First-principles data

D022 MoNi3 in I4/mmm
functional: DFT (PBE)
bulk modulus: 232 GPa

hexagonal Tl2W6Te3S3 in P-62m
functional: DFT (r2SCAN)
bulk modulus: 42 GPa